Task: estimate the DFT (PBEsol) result for the (112̄0) surface of SnGe₃ (#160) (6.3 Å film, hydrogen-capped).
Answer: E_surf with the bulk solid and H₂ molecules as reference states 0.358 J m⁻²